Computed values

Formula	Space group	Functional	Result
AsSe2	C2	r²SCAN+rVV10 and r²SCAN	hole Fröhlich parameter α_h 0.488; polaron binding energy for holes 9.5 meV; h⁺ polaron eff. mass 0.52 mₑ; averaged LO-phonon energy E_LO 20 meV
WMoSe4	P-6m2	r²SCAN+rVV10 and r²SCAN	hole Fröhlich parameter α_h 0.026; polaron binding energy for holes 0.89 meV; h⁺ polaron eff. mass 0.92 mₑ; averaged LO-phonon energy E_LO 34 meV
GaSnO(BO3)	Pnma	DFT-r2SCAN	hole Fröhlich parameter α_h 3.56; polaron binding energy for holes 226 meV; h⁺ polaron eff. mass 4.5 mₑ; averaged LO-phonon energy E_LO 60 meV
Ba4Te3Se	Cmmm	r²SCAN+rVV10 and r²SCAN	hole Fröhlich parameter α_h 2.17; polaron binding energy for holes 40 meV; h⁺ polaron eff. mass 0.84 mₑ; averaged LO-phonon energy E_LO 18 meV
W2MoSe6	P-6m2	r²SCAN+rVV10 and r²SCAN	hole Fröhlich parameter α_h 0.024; polaron binding energy for holes 0.83 meV; h⁺ polaron eff. mass 0.94 mₑ; averaged LO-phonon energy E_LO 34 meV
MgBeSe2	Cm	DFT-r2SCAN	hole Fröhlich parameter α_h 1.13; polaron binding energy for holes 59 meV; averaged LO-phonon energy E_LO 51 meV
RuC4O4	Ibam	r²SCAN+rVV10 and r²SCAN	hole Fröhlich parameter α_h 3.64; polaron binding energy for holes 152 meV; averaged LO-phonon energy E_LO 37 meV
La2ZnPtO6	P21/c	DFT-r2SCAN	hole Fröhlich parameter α_h 2.99; polaron binding energy for holes 160 meV; h⁺ polaron eff. mass 3.8 mₑ; averaged LO-phonon energy E_LO 51 meV